We ran r2SCAN shifted to the HSE06 gap on monoclinic Ca2Cu2HfS5 (C2/m) and found that its static refractive index n(0) is 2.70, its high-frequency relative permittivity is 7.28, its refractive index at 589 nm is 2.86, its birefringence in the long-wavelength limit is 0.181, its Δn at 589 nm is 0.240 and its direct absorption onset at α = 1 μm⁻¹ is 1.27 eV. When rhombohedral B3N3Cl6 (R3) is calculated with r2SCAN+rVV10 shifted to the HSE06 gap, the static refractive index n(0) is 1.74, the high-frequency relative permittivity is 3.03, the refractive index at 589 nm is 1.77, the birefringence in the long-wavelength limit is 0.254, the Δn at 589 nm is 0.271 and the Abbe number is 44. We ran r2SCAN+U shifted to the HSE06 gap on NiW3(PO4)6 (P1) and found that its static refractive index n(0) is 1.96, its high-frequency relative permittivity is 3.84, its refractive index at 589 nm is 2.00, its birefringence in the long-wavelength limit is 0.062, its Δn at 589 nm is 0.101 and its direct absorption onset at α = 1 μm⁻¹ is 1.27 eV. When trigonal Rb3Ca2MgCl9 (P-3m1) is calculated with r2SCAN+rVV10 shifted to the HSE06 gap, the static refractive index n(0) is 1.65, the high-frequency relative permittivity is 2.71, the refractive index at 589 nm is 1.67, the birefringence in the long-wavelength limit is 0.000, the Δn at 589 nm is 0.000 and the Abbe number is 48. When trigonal Ca2Ga2Se2S3 (P-3m1) is calculated with r2SCAN+rVV10 shifted to the HSE06 gap, the static refractive index n(0) is 2.34, the high-frequency relative permittivity is 5.49, the refractive index at 589 nm is 2.48, the birefringence in the long-wavelength limit is 0.025, the Δn at 589 nm is 0.032 and the direct absorption onset at α = 1 μm⁻¹ is 2.47 eV. We ran r2SCAN shifted to the HSE06 gap on hexagonal SrZnOSe (P63mc) and found that its static refractive index n(0) is 2.16, its high-frequency relative permittivity is 4.68, its refractive index at 589 nm is 2.26, its birefringence in the long-wavelength limit is 0.165, its Δn at 589 nm is 0.209 and its Abbe number is 16. When hexagonal BaCo(CO3)F2 (P63) is calculated with r2SCAN+U shifted to the HSE06 gap, the static refractive index n(0) is 1.68, the high-frequency relative permittivity is 2.81, the refractive index at 589 nm is 1.69, the birefringence in the long-wavelength limit is 0.108, the Δn at 589 nm is 0.115 and the Abbe number is 59. We ran r2SCAN+U shifted to the HSE06 gap on inverse spinel NiCo2O4 (Imma) and found that its static refractive index n(0) is 2.39, its high-frequency relative permittivity is 5.73, its refractive index at 589 nm is 2.53, its birefringence in the long-wavelength limit is 0.057, its Δn at 589 nm is 0.078 and its Abbe number is 14. When orthorhombic CrF3 (Pnma) is calculated with r2SCAN+U shifted to the HSE06 gap, the static refractive index n(0) is 1.58, the high-frequency relative permittivity is 2.50, the refractive index at 589 nm is 1.60, the birefringence in the long-wavelength limit is 0.007, the Δn at 589 nm is 0.008 and the Abbe number is 52. As measured, CrF3 (R-3c) has a refractive index of 1.582 (at 589 nm, along c). We ran r2SCAN+U shifted to the HSE06 gap on hexagonal BaMnO3 (P-6m2) and found that its static refractive index n(0) is 2.27, its high-frequency relative permittivity is 5.16, its refractive index at 589 nm is 2.38, its birefringence in the long-wavelength limit is 0.154, its Δn at 589 nm is 0.186 and its Abbe number is 15. When Ti2Ru3Sb2 (R3m) is calculated with r2SCAN shifted to the HSE06 gap, the static refractive index n(0) is 4.64, the high-frequency relative permittivity is 21.5, the refractive index at 589 nm is 6.78, the birefringence in the long-wavelength limit is 0.044, the Δn at 589 nm is 0.186 and the direct absorption onset at α = 1 μm⁻¹ is 1.44 eV. We ran r2SCAN shifted to the HSE06 gap on tetragonal CaBiO2At (I4mm) and found that its static refractive index n(0) is 2.38, its high-frequency relative permittivity is 5.65, its refractive index at 589 nm is 2.58, its birefringence in the long-wavelength limit is 0.171, its Δn at 589 nm is 0.277 and its direct absorption onset at α = 1 μm⁻¹ is 2.34 eV. When CsNaReH9 (Pnma) is calculated with r2SCAN shifted to the HSE06 gap, the static refractive index n(0) is 1.76, the high-frequency relative permittivity is 3.11, the refractive index at 589 nm is 1.79, the birefringence in the long-wavelength limit is 0.008, the Δn at 589 nm is 0.009 and the Abbe number is 40. We ran r2SCAN+rVV10 shifted to the HSE06 gap on monoclinic K2MgHf2Se6 (C2/m) and found that its static refractive index n(0) is 2.47, its high-frequency relative permittivity is 6.12, its refractive index at 589 nm is 2.74, its birefringence in the long-wavelength limit is 0.250, its Δn at 589 nm is 0.422 and its direct absorption onset at α = 1 μm⁻¹ is 2.76 eV. We ran r2SCAN shifted to the HSE06 gap on orthorhombic InTaO4 (Pnc2) and found that its static refractive index n(0) is 2.07, its high-frequency relative permittivity is 4.28, its refractive index at 589 nm is 2.11, its birefringence in the long-wavelength limit is 0.096, its Δn at 589 nm is 0.105 and its Abbe number is 34. We ran r2SCAN shifted to the HSE06 gap on PtIn6Ge2O9 (Fm-3m) and found that its static refractive index n(0) is 2.47, its high-frequency relative permittivity is 6.12, its refractive index at 589 nm is 2.71, its direct absorption onset at α = 1 μm⁻¹ is 2.65 eV, its calculated energy difference ΔE (absorption onset minus band gap) is 0.10 eV and its direct absorption onset at α = 10 μm⁻¹ is 2.95 eV. When tetragonal K4PoSe (P4/mmm) is calculated with r2SCAN+rVV10 shifted to the HSE06 gap, the static refractive index n(0) is 1.91, the high-frequency relative permittivity is 3.64, the refractive index at 589 nm is 2.05, the birefringence in the long-wavelength limit is 0.011, the Δn at 589 nm is 0.014 and the direct absorption onset at α = 1 μm⁻¹ is 2.55 eV. We ran r2SCAN+rVV10 shifted to the HSE06 gap on monoclinic Rb6Au2H3Br (C2/m) and found that its static refractive index n(0) is 2.09, its high-frequency relative permittivity is 4.36, its refractive index at 589 nm is 2.76, its birefringence in the long-wavelength limit is 0.400, its Δn at 589 nm is 1.597 and its direct absorption onset at α = 1 μm⁻¹ is 2.17 eV. When monoclinic Cs2TlBi (P21/m) is calculated with r2SCAN shifted to the HSE06 gap with spin–orbit coupling, the static refractive index n(0) is 3.36, the high-frequency relative permittivity is 11.3, the refractive index at 589 nm is 2.49, the birefringence in the long-wavelength limit is 1.738, the Δn at 589 nm is 0.676 and the direct absorption onset at α = 1 μm⁻¹ is 0.56 eV. When orthorhombic La2WN4 (Fddd) is calculated with r2SCAN shifted to the HSE06 gap, the static refractive index n(0) is 2.53, the high-frequency relative permittivity is 6.42, the refractive index at 589 nm is 2.68, the birefringence in the long-wavelength limit is 0.108, the Δn at 589 nm is 0.125 and the direct absorption onset at α = 1 μm⁻¹ is 2.79 eV. We ran r2SCAN+U shifted to the HSE06 gap on rhombohedral SrCa7Mn7TiO24 (R3m) and found that its static refractive index n(0) is 2.49, its high-frequency relative permittivity is 6.22, its refractive index at 589 nm is 2.75, its birefringence in the long-wavelength limit is 0.001, its Δn at 589 nm is 0.002 and its direct absorption onset at α = 1 μm⁻¹ is 2.58 eV. We ran r2SCAN shifted to the HSE06 gap with spin–orbit coupling on orthorhombic LuBiO3 (Pnma) and found that its static refractive index n(0) is 2.32, its high-frequency relative permittivity is 5.40, its refractive index at 589 nm is 2.43, its birefringence in the long-wavelength limit is 0.083, its Δn at 589 nm is 0.093 and its Abbe number is 17. We ran r2SCAN+rVV10 shifted to the HSE06 gap on monoclinic C10H12N4O4 (P21) and found that its static refractive index n(0) is 1.73, its high-frequency relative permittivity is 2.99, its refractive index at 589 nm is 1.76, its birefringence in the long-wavelength limit is 0.146, its Δn at 589 nm is 0.165 and its Abbe number is 29. When triclinic Si3CCl8 (P-1) is calculated with r2SCAN+rVV10 shifted to the HSE06 gap, the static refractive index n(0) is 1.75, the high-frequency relative permittivity is 3.07, the refractive index at 589 nm is 1.78, the birefringence in the long-wavelength limit is 0.029, the Δn at 589 nm is 0.030 and the Abbe number is 46. When rhombohedral Fr2NaMo3F12 (R-3m) is calculated with r2SCAN+U shifted to the HSE06 gap, the static refractive index n(0) is 1.56, the high-frequency relative permittivity is 2.43, the refractive index at 589 nm is 1.57, the birefringence in the long-wavelength limit is 0.028, the Δn at 589 nm is 0.029 and the Abbe number is 54. We ran r2SCAN+rVV10 shifted to the HSE06 gap on Sb2SiTe4 (R-3m) and found that its static refractive index n(0) is 6.94, its high-frequency relative permittivity is 48.2, its refractive index at 589 nm is 3.91, its birefringence in the long-wavelength limit is 0.700, its Δn at 589 nm is 0.445 and its direct absorption onset at α = 1 μm⁻¹ is 0.49 eV. When triclinic FePO4 (P-1) is calculated with r2SCAN+U shifted to the HSE06 gap, the static refractive index n(0) is 1.75, the high-frequency relative permittivity is 3.07, the refractive index at 589 nm is 1.80, the birefringence in the long-wavelength limit is 0.033, the Δn at 589 nm is 0.038 and the Abbe number is 21. Measurements on FePO4 (phase not stated) find a refractive index of 1.77 (at 589 nm, greatest principal value). When orthorhombic CsBiZnTe3 (Cmcm) is calculated with r2SCAN shifted to the HSE06 gap with spin–orbit coupling, the static refractive index n(0) is 3.61, the high-frequency relative permittivity is 13.0, the refractive index at 589 nm is 3.30, the birefringence in the long-wavelength limit is 1.311, the Δn at 589 nm is 1.428 and the direct absorption onset at α = 1 μm⁻¹ is 0.75 eV. When monoclinic ordered YAgTe0.5Se1.5 (Cm) is calculated with r2SCAN+rVV10 shifted to the HSE06 gap, the static refractive index n(0) is 2.86, the high-frequency relative permittivity is 8.16, the refractive index at 589 nm is 3.32, the birefringence in the long-wavelength limit is 0.084, the Δn at 589 nm is 0.147 and the direct absorption onset at α = 1 μm⁻¹ is 2.08 eV. When triclinic HgCr2(P2O7)2 (P-1) is calculated with r2SCAN+U shifted to the HSE06 gap, the static refractive index n(0) is 1.77, the high-frequency relative permittivity is 3.12, the refractive index at 589 nm is 1.79, the birefringence in the long-wavelength limit is 0.053, the Δn at 589 nm is 0.057 and the Abbe number is 38. We ran r2SCAN+rVV10 shifted to the HSE06 gap on orthorhombic C7H4BrF2NO (P212121) and found that its static refractive index n(0) is 1.77, its high-frequency relative permittivity is 3.12, its refractive index at 589 nm is 1.81, its birefringence in the long-wavelength limit is 0.153, its Δn at 589 nm is 0.175 and its Abbe number is 24. When rhombohedral Al3CrO6 (R3) is calculated with r2SCAN+U shifted to the HSE06 gap, the static refractive index n(0) is 1.83, the high-frequency relative permittivity is 3.35, the refractive index at 589 nm is 1.85, the birefringence in the long-wavelength limit is 0.011, the Δn at 589 nm is 0.011 and the Abbe number is 56.